Computed values

- α-quartz SiO2(10-10) with 7.6 vicinal silanols per nm², band of the rock of CH3 bonded to Si (mixed with the antisymmetric Si-C stretch of CH3 bonded to Si; the 2nd highest in wavenumber of 3 such; 2 modes per cell) at the reacting site after the step O-H* + SiMe3(NMe2) → O-SiMe3* + HNMe2, 1.3 nm² cell: HSE06-D3(BJ) (remark: such values missed their lab check in r2SCAN+rVV10; the product may have lower forms) ω_harm (intensity-weighted mean) 776 cm⁻¹